[PBEsol] RuCo4 (C2/m), (001) surface, 10.5 Å film: surface energy = 3.14 J/m^2
[MACE-MPA-0 (machine-learned potential)] Li2MnO2F (Cc), (010) surface, 13.1 Å film: surface energy = 1.05 J/m^2
[PBE] RuCoSi2 (P21), (100) surface, 9.1 Å film (remark: doubtful: it includes the strain energy of another functional's geometry): surface energy = 2.31 J/m^2
[PBE] HfSiO4(110) surface (F-43m), 11.6 Å film (remark: doubtful: it includes the strain energy of another functional's geometry): surface energy = 1.55 J/m^2
[MACE-MPA-0 (machine-learned potential)] Ba2TiNbS6(10-10) surface (P-3m1), 11.5 Å film: surface energy = 0.25 J/m^2
[PBE] Ba2Te3(110) surface (I4_1md), 7.0 Å film: surface energy = 0.32 J/m^2
[PBE] B2 ScAg (Pm-3m), (110) surface, 7.3 Å film: surface energy = 1.14 J/m^2
[r2SCAN] WSnTe4(110) surface (Imma), 8.4 Å film: surface energy = 0.12 J/m^2
[PBE] CsCl-type LiAg (Pm-3m), (110) surface, 17.6 Å film (remark: doubtful: it includes the strain energy of another functional's geometry): surface energy = 0.62 J/m^2
[PBE] PdNiGeSi(100) surface (Pmn2_1), 7.0 Å film: surface energy = 1.28 J/m^2
[PBE] ZrO2 (P42/nmc), (100) surface, 10.7 Å film (remark: doubtful: it includes the strain energy of another functional's geometry): surface energy = 0.95 J/m^2 [observed: ZrO2 (tetragonal, P42/nmc): mean surface energy = 0.9 J/m² (nanostructure, surface enthalpy, nanocrystalline samples, area from XRD crystallite size, oxide melt solution calorimetry)]
[PET-OMat-S (machine-learned potential)] TaVO5(010) surface (P2_1/m), 5.6 Å film: surface energy = 0.51 J/m^2
[r2SCAN] Na3As-type Rb3As(0001) surface (P6_3/mmc), 16.3 Å film: surface energy = 0.20 J/m^2
[PET-MAD-S 1.6 (machine-learned potential)] ordered NaLiTe0.5Se0.5(11-20) surface (R3m), 11.8 Å film: surface energy = 0.30 J/m^2
[PBE+D4] ordered AlP0.5As0.5(11-20) surface (P3m1), 9.8 Å film (remark: doubtful: it includes the strain energy of another functional's geometry): surface energy = 0.95 J/m^2
[PET-OMAD-S (machine-learned potential)] Ta6C5Si(100) surface (C2/m), 9.7 Å film: surface energy = 3.52 J/m^2
[PBE] Pd (Fm-3m), (110) surface, 13.9 Å film: surface energy = 1.68 J/m^2 [observed: Pd (fcc, Fm-3m): mean surface energy = 2.1 J/m²]
[PBEsol] Mg3ZnO4 (R-3m), (11-20) surface, 7.5 Å film: surface energy = 2.15 J/m^2
[PET-OMAD-S (machine-learned potential)] CuAl3(10-10) surface (P-3m1), 9.6 Å film: surface energy = 0.77 J/m^2
[revPBE+D3(BJ)] NaBiS2 (R-3m), (11-20) surface, 4.0 Å film (remark: doubtful: it includes the strain energy of another functional's geometry): surface energy = 0.61 J/m^2
[PW91] Ta2Si(100) surface (I4/mcm), 9.2 Å film (remark: doubtful: it includes the strain energy of another functional's geometry): surface energy = 3.12 J/m^2
[r2SCAN] W3Re(0001) surface (R-3m), 4.5 Å film (remark: doubtful: it includes the strain energy of another functional's geometry): surface energy = 3.72 J/m^2
[PBEsol] MoFe3(0001) surface (P6_3/mmc), 8.1 Å film: surface energy = 2.94 J/m^2
[PBEsol] rutile-type RuO2(100) surface, 4.5 Å film: surface energy = 1.67 J/m^2